{"compound": "MoWLa₂C₃(010) slab", "space_group": "Cm, monoclinic", "system": "8.5 Å thin film", "method": "r²SCAN", "average nearest-neighbor distance ⟨d_NN⟩ [Å]": 2.162, "film thickness t from the outermost nuclear positions [Å]": 7.058, "shortest interatomic distance [Å]": 1.982}
{"compound": "SiTe", "space_group": "C2, monoclinic", "system": "sheet, number of layers: 2", "method": "HSE06+D3", "average nearest-neighbor distance ⟨d_NN⟩ [Å]": 2.450, "thickness t measured between outermost atomic centres [Å]": 10.99, "mean spacing of neighbouring layers [Å]": 7.053}
{"compound": "V₂ZrCaO₈(100) slab", "space_group": "I4̄m2, tetragonal", "system": "10.5 Å thin film", "method": "HSE", "average nearest-neighbor distance ⟨d_NN⟩ [Å]": 1.779, "film thickness t from the outermost nuclear positions [Å]": 9.605, "shortest interatomic distance [Å]": 1.610}
{"compound": "PtTi(010) slab", "space_group": "Pnma, orthorhombic", "system": "8.9 Å thin film", "method": "GGA-PBEsol", "average nearest-neighbor distance ⟨d_NN⟩ [Å]": 2.569, "film thickness t from the outermost nuclear positions [Å]": 6.573, "shortest interatomic distance [Å]": 2.525}
{"compound": "Zn₄AgBa₅(101) slab", "space_group": "P4/mmm, tetragonal", "system": "11.8 Å thin film", "method": "r²SCAN", "average nearest-neighbor distance ⟨d_NN⟩ [Å]": 3.288, "film thickness t from the outermost nuclear positions [Å]": 11.00, "shortest interatomic distance [Å]": 2.601}
{"compound": "Al₃Zn", "system": "(110) film, thickness ≈ 8 Å, indexed as {100} in the underlying cubic cell, Cd substituted for the outermost Al", "method": "GGA-PBEsol", "average nearest-neighbor distance ⟨d_NN⟩ [Å]": 2.762, "thickness t measured between outermost atomic centres [Å]": 6.857, "distance from a substituent to the closest unsubstituted atom of the slab [Å]": 2.747}
{"compound": "In₂ScYN₄(010) slab", "space_group": "P2₁/m, monoclinic", "system": "6.6 Å thin film", "method": "HSE", "average nearest-neighbor distance ⟨d_NN⟩ [Å]": 2.128, "film thickness t from the outermost nuclear positions [Å]": 5.255, "shortest interatomic distance [Å]": 2.026}
{"compound": "Sn₂Pb₅S₇(001) slab", "space_group": "P1̄, triclinic", "system": "9.2 Å thin film", "method": "GGA-PBEsol", "average nearest-neighbor distance ⟨d_NN⟩ [Å]": 2.689, "film thickness t from the outermost nuclear positions [Å]": 7.543, "shortest interatomic distance [Å]": 2.622}
{"compound": "Be₂BaN₂(101) slab", "space_group": "I4/mcm, tetragonal", "system": "9.3 Å thin film", "method": "HSE", "average nearest-neighbor distance ⟨d_NN⟩ [Å]": 1.803, "film thickness t from the outermost nuclear positions [Å]": 7.346, "shortest interatomic distance [Å]": 1.488}
{"compound": "Cu₇Ag₂(100) slab", "space_group": "C2/m, monoclinic", "system": "10.4 Å thin film", "method": "r²SCAN", "average nearest-neighbor distance ⟨d_NN⟩ [Å]": 2.519, "film thickness t from the outermost nuclear positions [Å]": 8.570, "shortest interatomic distance [Å]": 2.448}
{"compound": "ReW₂S₃Se₃", "space_group": "Cm, monoclinic", "system": "sheet, 1-layer slab", "method": "r2SCAN+D3(BJ)", "average nearest-neighbor distance ⟨d_NN⟩ [Å]": 2.426, "thickness t measured between outermost atomic centres [Å]": 3.412, "lattice constant a [Å]": 3.306, "cell parameter along the b axis [Å]": 16.75}
{"compound": "Y₂La₃(0001) slab", "space_group": "R3̄m, rhombohedral", "system": "14.6 Å thin film", "method": "r²SCAN", "average nearest-neighbor distance ⟨d_NN⟩ [Å]": 3.587, "film thickness t from the outermost nuclear positions [Å]": 11.69, "shortest interatomic distance [Å]": 3.566}